Within ωB97X-D3(BJ), the gas-phase reaction Rh(CH₂CHCH₂)(CO)₂ + N₂H₄ → Rh(NH₂NH)(CO)₂ + CH₃CHCH₂ is found to have a change in entropy from reactants to products at 298 K and 1 bar of 17.3 J/(mol K) and a ΣZPE(products) − ΣZPE(reactants) of -0.3 kJ mol⁻¹.
Within ωB97X-D3(BJ), the gas-phase silylation MoO2Br2 + SiHCl3 → MoO2(SiCl3)Br + HBr (remark: a species has a lower, rearranged form) is found to have a change in entropy from reactants to products at 298 K and 1 bar of -8.7 J/(mol K) and a ΣZPE(products) − ΣZPE(reactants) of -8.1 kJ mol⁻¹.
Within ωB97X-D3(BJ), the gas-phase reaction WF6 + SiH(OSiH3)3 → WHF5 + SiF(OSiH3)3 (second reactant: a molecular model of a hydride; surface modeled: silica) is found to have a change in entropy from reactants to products at 298 K and 1 bar of 38.4 J/(mol K) and a ΣZPE(products) − ΣZPE(reactants) of -1.5 kJ mol⁻¹.
the gas-phase reaction RuCp2 + Si(CH3)(OSiH3)3 → Ru(CH3)Cp + Si(OSiH3)3(cyclo[CHCHCHCHCH]) (second reactant: a molecular model of a methyl; surface modeled: a low-k organosilicate) was studied in ωB97X-D3(BJ), where its change in entropy from reactants to products at 298 K and 1 bar equals 48.8 J/(mol K) and its ΣZPE(products) − ΣZPE(reactants) equals -10.2 kJ mol⁻¹.
Within ωB97X-D3(BJ), the gas-phase ligand-exchange reaction AlH(CH₃)₂ + Al(C₂H₅)₃ → Al(C₂H₅)(CH₃)₂ + AlH(C₂H₅)₂ is found to have a change in entropy from reactants to products at 298 K and 1 bar of 13.5 J/(mol K) and a ΣZPE(products) − ΣZPE(reactants) of 0.4 kJ mol⁻¹.
the gas-phase reaction HfCp2Cl2 + Si(OH)2(OSiH3)2 → Hf(OSi(OH)(OSiH3)2)Cp2Cl + HCl (second reactant: a molecular model of a geminal silanol; surface modeled: silica) was studied in ωB97X-D3(BJ), where its change in entropy from reactants to products at 298 K and 1 bar equals -60.4 J/(mol K) and its ΣZPE(products) − ΣZPE(reactants) equals -8.9 kJ mol⁻¹.
the gas-phase ligand-exchange reaction MoOF₄ + Si₂H₆ → MoH(O)F₃ + SiH₃SiH₂F was studied in ωB97X-D3(BJ), where its change in entropy from reactants to products at 298 K and 1 bar equals 31.7 J/(mol K) and its ΣZPE(products) − ΣZPE(reactants) equals 2.0 kJ mol⁻¹.
Within ωB97X-D3(BJ), the gas-phase oxidative addition Ni(PF3)3 + SiH2Cl2 → NiH(SiHCl2)(PF3)3 (remark: the bond is only partly broken in the product) is found to have a change in entropy from reactants to products at 298 K and 1 bar of -175.6 J/(mol K) and a ΣZPE(products) − ΣZPE(reactants) of 5.2 kJ mol⁻¹.
Within ωB97X-D3(BJ), the gas-phase silylation Si(OCH3)4 + Si2H6 → CH3OSi(OCH3)(SiH3)OCH3 + SiH3OCH3 is found to have a change in entropy from reactants to products at 298 K and 1 bar of 33.4 J/(mol K) and a ΣZPE(products) − ΣZPE(reactants) of 0.1 kJ mol⁻¹.
the gas-phase reaction MoOF4 + Si(CH3)(OSiH3)3 → MoO(CH3)F3 + SiF(OSiH3)3 (second reactant: a molecular model of a methyl; surface modeled: a low-k organosilicate) was studied in ωB97X-D3(BJ), where its change in entropy from reactants to products at 298 K and 1 bar equals 18.9 J/(mol K) and its ΣZPE(products) − ΣZPE(reactants) equals -0.7 kJ mol⁻¹.
the gas-phase reaction Si(CH3)3(OCH3) + cyclo[OSiH2OSiH2OSiH2] → Si(CH3)3(OSiH2OSiH2OSiH2OCH3) (second reactant: a molecular model of a siloxane ring of three Si; surface modeled: silica) was studied in ωB97X-D3(BJ), where its change in entropy from reactants to products at 298 K and 1 bar equals -151.0 J/(mol K) and its ΣZPE(products) − ΣZPE(reactants) equals 3.3 kJ mol⁻¹.
Within ωB97X-D3(BJ), the ligand-exchange reaction Ni(tmeda)Cl₂(g) + AlH(CH₃)₂(g) → NiH(tmeda)Cl(g) + Al(CH₃)₂Cl(g) (tmeda: tetramethylethylenediamine) (remark: a ground state's spin is unsure) is found to have a change in entropy from reactants to products at 298 K and 1 bar of 9.3 J/(mol K) and a ΣZPE(products) − ΣZPE(reactants) of 0.5 kJ mol⁻¹.